Within EAM (force field), PtAuAg2 (space group C2/m) is found to have a volume of 16.0 Å³ per atom.
Zr$_2$TiO$_6$ (space group P4$_2$/mnm, tetragonal) was studied in rigid-ion Morse (force field), where its volume equals 12.0 Å³ per atom.